DFT results

PtPdCs4H4 (Cmmm, orthorhombic) was studied in hybrid DFT (HSE06), where its avg. distance from Pt to its 2 NNs equals 1.669 Å.